DFT results

r²SCAN+rVV10 run on H/Si0.5Ge0.5(100)-(2×1) with 1 H on every dimer atom, reaction Si-H* + TiCl4 → Si-TiCl3* + HCl (ligand exchange on a hydrogen-ended surface), 1.22 nm² cell (remark: one random arrangement of the alloy) finished: Ti–Si distance for the bond formed in the reaction, in the product = 2.52 Å